First-principles data

| Crystal | Case | Theory | Remark | Result |
|---|---|---|---|---|
| a-InGaZnO4 | O atom (bonded to 2 In, 1 Ga and 1 Zn; 3.54 Å from the defect) at an O vacancy (charge +2; the missing O was bonded to 2 In and 1 Ga; nearest metals Ga at 2.4 Å, In at 2.5 Å, In at 2.5 Å, Ga at 3.0 Å and Zn at 3.1 Å) | LAK on r2SCAN geometries | such values missed their lab check; a learned potential made the glass | quadrupole coupling C_Q of ¹⁷O 3.38 MHz |
| amorphous 1:3:6 indium-gallium-zinc oxide | O atom (bonded to 1 Ga and 3 Zn; 3.06 Å from the defect) at interstitial H (charge -1; as a hydroxyl; nearest metals Zn at 2.5 Å, Ga at 2.5 Å, In at 2.6 Å, Zn at 2.6 Å and Zn at 2.9 Å) | LAK on r2SCAN geometries | such values missed their lab check; a learned potential made the glass; metals trap two of the electrons, and in HSE06 such forms are almost never as stable as charge +1; includes a lasting rearrangement of the glass; the sign means little, as η is near 1 | quadrupole coupling C_Q of ¹⁷O -2.18 MHz |
| amorphous In-Ga oxide (In:Ga = 3:1) | O atom (bonded to 3 In and 1 Ga at 1.90 to 2.32 Å), defect-free, quenched sample 3 | r2SCAN | such values missed their lab check; a learned potential made the glass | quadrupole coupling C_Q of ¹⁷O -2.16 MHz; field-gradient asymmetry η 0.71 |
| amorphous 5:1:6 indium-gallium-zinc oxide | O atom (bonded to 3 In and 1 Zn; 2.61 Å from the defect) at an O vacancy (charge +2; the missing O was bonded to 2 In and 2 Zn; nearest metals Zn at 2.0 Å, Zn at 2.4 Å, In at 2.4 Å, In at 2.7 Å and Zn at 3.0 Å) | LAK on r2SCAN geometries | such values missed their lab check; a learned potential made the glass | quadrupole coupling C_Q of ¹⁷O 1.70 MHz |